Computed values

According to DFT (PBEsol), As incorporated on the Se sublattice (As_{Se}) in PdSe (P4_2/mmc, no. 131) (12.5% As doping) has a density of states within about 0.4 eV of the Fermi level of 0.471 states/eV per atom.
At the HSE06 hybrid DFT level, Cu4Rh3 (I4/mmm, no. 139) shows a density of states within about 0.4 eV of the Fermi level of 0.583 states/eV per atom.
According to HISS, a neutral C vacancy (V_{C}) in GaTa3C2 (P6_3/mmc, no. 194) (48-site supercell) has a density of states within about 0.4 eV of the Fermi level of 0.208 states/eV per atom.
According to HSE06 hybrid DFT, a neutral Cu-on-Al antisite in Nb2Cu3Al (P63/mmc) (36-atom cell) has a density of states within about 0.4 eV of the Fermi level of 0.520 states/eV per atom, a spin polarisation near the Fermi level of -34.36 %, a net spin moment of the cell of 12.01 μB and a largest spin moment on one atom of 1.008 μB.
According to DFT (PBEsol), Si incorporated on the Ge sublattice (Si_{Ge}) in PuGe3 (Pm-3m, no. 221) (16.7% Si doping) (remark: not the ground state) has a density of states within about 0.4 eV of the Fermi level of 1.450 states/eV per atom, a spin polarisation near the Fermi level of 59.80 %, a net spin moment of the cell of 9.433 μB and a largest spin moment on one atom of 4.489 μB.
According to DFT (PBEsol), Hf incorporated on the Ti sublattice (Hf_{Ti}) (7-fold site) in Ti5Se4 (I4/m, no. 87) (1 out of 15) has a density of states within about 0.4 eV of the Fermi level of 0.732 states/eV per atom.
According to HSE06 hybrid DFT, Zr substituting for V in Ta2VMoC2 (P3m1) (1 in 4) (remark: doubtful: the average over energy may be far from the value at the Fermi level itself, and can even change the other way) has a density of states within about 0.4 eV of the Fermi level of 0.298 states/eV per atom.
According to MS-PBEl, a neutral interstitial H atom (H_{i}) in AlCu7 (Fm-3m, no. 225) (32-site supercell) has a density of states within about 0.4 eV of the Fermi level of 0.284 states/eV per atom.